DFT results

Ti_Ga in monoclinic gallium(III) oxide (charge +1, on the Ga site with 6 O at 1.94 to 2.08 Å, atom: Ga with 4 O at 1.82 to 1.87 Å, 3.3 Å from the defect) was studied in r²SCAN ΔSCF (remark: such values missed their lab check, which had only other elements), where its gallium 2p core-electron binding energy minus its value at the same site in the defect-free lattice equals 0.49 eV, its ΔEB(Ga 2p) relative to the perfect-crystal Ga site average equals 0.53 eV, its initial-state contribution to the Ga 2p core-level shift relative to the same site in the perfect crystal equals 0.53 eV and its screening contribution to the Ga 2p binding-energy shift with respect to the corresponding site in the pristine crystal equals -0.04 eV.
Within HSE06 ΔSCF on r²SCAN geometries, a Ga atom (neighbours O at 1.84, 1.88, 1.94, 1.99 and 2.08 Å; nearest metal Ga at 2.84 Å) in amorphous 1:3:2 indium-gallium-zinc oxide (defect-free, quenched sample 3) (remark: not checked against measurements; a learned potential made the glass) is found to have a Ga 2p BE shift vs. mean Ga BE of the defect-free film of 0.15 eV.
A Ga atom (with a share of the trapped electrons; neighbours O at 1.85, 1.90 and 1.95 Å; nearest metal In at 2.68 Å; 1.79 Å from the defect) at an O vacancy (charge 0; the missing O was bonded to 1 In, 1 Ga and 2 Zn; nearest metals Ga at 1.8 Å, In at 2.3 Å, Zn at 2.5 Å, Zn at 2.5 Å and Zn at 3.2 Å) in amorphous InGaZnO4 was studied in r²SCAN ΔSCF (remark: not checked against measurements; a learned potential made the glass), where its Ga 2p BE shift vs. mean Ga BE of the defect-free film equals 0.09 eV.
Within r²SCAN ΔSCF, a Ga atom (neighbours O at 1.83, 1.84, 1.85 and 1.97 Å; nearest metal In at 2.90 Å) in amorphous 2:1:2 indium-gallium-zinc oxide (defect-free, quenched sample 3) (remark: not checked against measurements; a learned potential made the glass) is found to have a Ga 2p BE shift vs. mean Ga BE of the defect-free film of -0.18 eV.
A Ga atom (with a share of the trapped electrons; neighbours O at 1.85, 1.90 and 1.95 Å; nearest metal In at 2.61 Å; 2.29 Å from the defect) at interstitial H (charge -1; as a hydroxyl; nearest metals Zn at 2.3 Å, Ga at 2.3 Å, Zn at 2.6 Å, Zn at 2.7 Å and In at 2.7 Å) in amorphous 4:2:3 indium-gallium-zinc oxide was studied in r²SCAN ΔSCF (remark: not checked against measurements; a learned potential made the glass; metals trap two of the electrons, and in HSE06 such forms are almost never as stable as charge +1; without the cell's charged background, about 0.2 eV higher per unit of positive charge), where its Ga 2p BE shift vs. mean Ga BE of the defect-free film equals -0.15 eV.
A Ga atom (bonded to 6 O at 1.89 to 2.12 Å; 1.9 Å into the β-Ga2O3 from the interface) in a stack of a-SiO2/β-Ga2O3(001) was studied in PBEsol ΔSCF on HSE06 geometries (remark: atoms' shifts narrowly missed their lab check; one small model of the interface), where its Ga 2p CLS vs. the average BE in the β-Ga2O3 interior equals 0.34 eV, its initial-state part of the Ga 2p shift (relative to the mean line inside the β-Ga2O3) equals 0.15 eV and its final-state (screening) part of the Ga 2p shift (relative to the mean line inside the β-Ga2O3) equals 0.19 eV.
Within r²SCAN ΔSCF, a Ga atom (neighbours O at 1.80, 1.83, 1.85 and 1.90 Å; nearest metal Ga at 3.00 Å) in amorphous 2:2:1 indium-gallium-zinc oxide (defect-free, quenched sample 4) (remark: not checked against measurements; a learned potential made the glass) is found to have a Ga 2p BE shift vs. mean Ga BE of the defect-free film of -0.08 eV.
V_N-Sn_Ga in α-gallium(III) nitride (charge +2, atom: Ga with 3 N at 1.89 to 1.90 Å, 2.1 Å from the defect) was studied in PBEsol ΔSCF on r²SCAN geometries (remark: such values missed their lab check, which had only other elements), where its Ga 2p BE shift vs. pristine crystal equals 1.22 eV.
Within r²SCAN ΔSCF, the nearest metal to an H on metal at an O vacancy holding one H (charge +1) in amorphous 1:1:4 indium-gallium-zinc oxide (remark: not checked against measurements; a learned potential made the glass; without the cell's charged background, about 0.2 eV higher per unit of positive charge; some sites include a lasting rearrangement of the glass) is found to have a Ga 2p BE shift vs. the defect-free film's Ga mean (average of 5 Ga sites) of 0.31 eV, a Ga 2p binding energy minus its mean value in the defect-free film (minimum over 5 Ga sites) of 0.09 eV, a Ga 2p core-level binding energy shift relative to the Ga average in the defect-free film (maximum over 5 sites where the atom is Ga) of 0.59 eV, a Zn 2p BE shift vs. the defect-free film's Zn mean (average of 6 Zn sites) of 0.36 eV, a Zn 2p binding energy minus its mean value in the defect-free film (minimum over 6 Zn sites) of 0.14 eV and a Zn 2p core-level binding energy shift relative to the Zn average in the defect-free film (maximum over 6 sites where the atom is Zn) of 0.62 eV.